DFT results

At the HSE06 + SOC level, conduction electrons in ordered Cd0.5Zn0.5Se [R3m] shows a thermopower at 600 K for a doping level of 1e+18 cm⁻³ of -319 μV K⁻¹, a thermopower at 600 K for a doping level of 1e+19 cm⁻³ of -142 μV K⁻¹ and a thermopower at 600 K for a doping level of 1e+20 cm⁻³ of -43 μV K⁻¹.
At the HSE06 + SOC level, free holes in In2CdSiAs4 [I-42m] shows a highest power factor normalised by the relaxation time at 300 K of 8.4 ×10¹⁰ W/(m K² s), a highest power factor normalised by the relaxation time at 600 K of 30 ×10¹⁰ W/(m K² s) and a highest power factor normalised by the relaxation time at 900 K of 53 ×10¹⁰ W/(m K² s).
At the r²SCAN + SOC level, Y2GeTaN5 [Cmc21] (remark: The undoped crystal's own electrons and holes change the coefficient by 10 μV/K or more up to 10¹⁸ per cm³ at 600 K and up to 10¹⁹ at 900 K, and the second set's often at heavier doping and lower temperature too. Those values, of which some even have their sign reversed, hang on the gap, and on giving electrons and holes the same relaxation time. r2SCAN usually makes a gap too narrow. HSE06 gives these bands a gap of 1.14 eV) shows an undoped electrical conductivity over relaxation time along the c axis at 300 K of 7.1e-06 ×10¹⁸ per Ω m s, an undoped electrical conductivity over relaxation time along the c axis at 600 K of 0.0083 ×10¹⁸ per Ω m s and an undoped electrical conductivity over relaxation time along the c axis at 900 K of 0.11 ×10¹⁸ per Ω m s.
At the HSE06 + SOC level, free holes in α-lithium orthoborate shows a highest power factor normalised by the relaxation time at 300 K of 9.5 ×10¹⁰ W/(m K² s), a highest power factor normalised by the relaxation time at 600 K of 14 ×10¹⁰ W/(m K² s) and a highest power factor normalised by the relaxation time at 900 K of 14 ×10¹⁰ W/(m K² s).
At the HSE06 + SOC level, electrons in spinel MgGa2O4 [Fd-3m] shows a thermopower at 300 K for a doping level of 1e+18 cm⁻³ of -343 μV K⁻¹, a thermopower at 300 K for a doping level of 1e+19 cm⁻³ of -160 μV K⁻¹ and a thermopower at 300 K for a doping level of 1e+20 cm⁻³ of -44 μV K⁻¹.
According to r²SCAN, B2 HgPr has a per-axis rms displacement of Pr atoms from equilibrium at 0 K of 0.042 Å and a per-axis rms displacement of Hg atoms from equilibrium at 0 K of 0.043 Å.
At the r²SCAN + SOC level, TeSe2 [P-3m1] (remark: The undoped crystal's own electrons and holes change the coefficient by 10 μV/K or more up to 10¹⁹ per cm³ at 300 K, up to 10²⁰ at 600 K and up to 10²⁰ at 900 K, and the second set's often at heavier doping and lower temperature too. Those values hang on the gap, and on giving electrons and holes the same relaxation time. r2SCAN usually makes a gap too narrow. HSE06 gives these bands a gap of 0.15 eV) shows a Seebeck tensor component S_aa at 300 K without doping of -1 μV K⁻¹, a Seebeck tensor component S_aa at 600 K without doping of 10 μV K⁻¹, a Seebeck tensor component S_aa at 900 K without doping of 6 μV K⁻¹, a Seebeck tensor component S_cc at 300 K without doping of 25 μV K⁻¹, a Seebeck tensor component S_cc at 600 K without doping of 79 μV K⁻¹ and a Seebeck tensor component S_cc at 900 K without doping of 98 μV K⁻¹.
At the r²SCAN + SOC level, conduction electrons in bismuth telluride (Bi2Te3) [Fmm2] (remark: The undoped crystal's own electrons and holes change the coefficient by 10 μV/K or more up to 10¹⁸ per cm³ at 300 K, up to 10¹⁹ at 600 K and up to 10²⁰ at 900 K, and the second set's often at heavier doping and lower temperature too. Those values hang on the gap, and on giving electrons and holes the same relaxation time. r2SCAN usually makes a gap too narrow. HSE06 gives these bands a gap of 0.18 eV) shows a thermopower at 300 K for a doping level of 1e+18 cm⁻³ of -214 μV K⁻¹, a thermopower at 300 K for a doping level of 1e+19 cm⁻³ of -187 μV K⁻¹ and a thermopower at 300 K for a doping level of 1e+20 cm⁻³ of -52 μV K⁻¹.
According to PBEsol + SOC, CuIr2Ca2 [Immm] has an electron-phonon coupling strength of 0.27, a relative contribution of the three lowest phonon branches to λ of 37 %, a superconducting transition temperature of 0.00 K, a superconducting critical temperature T_c (anisotropic calculation) of 0.00 K, a γ (with electron-phonon mass enhancement) of 6.3 mJ/(K² mol of formula units) and an electronic density of states N(E_F) for both spin directions of 0.42 per eV per atom.
At the HSE06 + SOC level, NiTaP [Pnma] shows an intrinsic carrier concentration at 300 K of 1.3e+20 cm⁻³, an intrinsic carrier concentration at 600 K of 2.1e+20 cm⁻³ and an intrinsic carrier concentration at 900 K of 3.6e+20 cm⁻³.
According to r²SCAN, B2SeS2 [I41md] (at 300 K) has a phonon frequency at which cumulative κ_lat reaches 50% of the total of 62 cm-1 and a phonon frequency at which cumulative κ_lat reaches 90% of the total of 249 cm-1.
According to HSE06 + SOC, conduction electrons in RbSrCO3F [P-6m2] has a thermopower at 900 K for a doping level of 1e+18 cm⁻³ of -563 μV K⁻¹, a thermopower at 900 K for a doping level of 1e+19 cm⁻³ of -366 μV K⁻¹ and a thermopower at 900 K for a doping level of 1e+20 cm⁻³ of -179 μV K⁻¹.